Computed values

Q: What does r2SCAN+rVV10 give for 4H-SiC(000-1):H (one H per top C atom) following adsorption of 6.1 HF per square nanometre (A = 0.98 nm² per surface cell) (remark: a rebuilt layer, which a real surface needn't reach; from a provisional projection; on the hexagonally stacked one of this polytype's two terraces)?
A: The mean Si–C back-bond ICOHP on the unmodified surface (bonds that stay intact, surface Si later lifted and bonded to 3 added F) is -7.27 eV and the mean ICOHP of unbroken Si–C backbonds after surface modification (lifted surface Si bound to 3 added F) is -7.92 eV.